DFT results

PBEsol gives Ti4BC3 (space group Cm, #8) (remark: doubtful: the cell and its end members may not have kept one structure) a ΔH_mix relative to TiB (Cmcm) and TiC (Cmcm) of 283.7 meV/atom.